PBEsol predicts that Co substituting for Mg in MgO2 (space group Pa-3) (1 in 16) (remark: doubtful: two programs disagree under PBEsol) has a ΔE_sub of 4.2 eV.

HSE06 gives a (112̄0)-oriented surface of trigonal ScAg₂InO₄ (space group P3̄m1) (slab thickness = 8.1 Å) a calculated E_g of 2.2 eV.

EAM (force field) gives cubic Pd₃Al (space group Pm3̄m) a bulk modulus B_0 of 153 GPa.

LDA predicts that a (1 0 0)-oriented surface of tetragonal CaMnIrGe₂ (space group I4̄m2) (slab thickness = 4.0 Å) (remark: doubtful: it includes the strain energy of another functional's geometry) has a surface energy of 1.7 J m-2.

r²SCAN gives a (100) slab of Pd₇In (ca. 8 Å thick) an electronic DOS in a window of about ±0.2 eV centered on the Fermi energy of 1.188 states/eV per atom.

PBEsol predicts that S substituting for Cl in Cs2NaFeCl6 (space group I4/mmm) (1 in 18) has a total magnetization of the cell of 14 μ_B and a largest on-site spin moment of 3.893 μ_B.

PET-MAD-S 1.6 (machine-learned potential) predicts that the point defect W_Ta (q = 0) in monoclinic Ta₂WMo₂Si₃ (space group C2/c) (32-atom supercell, referenced to the pure elements) has an energy of formation of 0.8 eV.

PBEsol predicts that CsICl6 (space group R-3m) has a m_h* (harmonic average over directions) of 0.874 m0, a VRH shear modulus G of 3.24 GPa, an isotropic Young's modulus in the Voigt–Reuss–Hill (VRH) scheme of 8.51 GPa, an elastic stiffness c11 of 10.63 GPa and an elastic stiffness c12 of 4.78 GPa.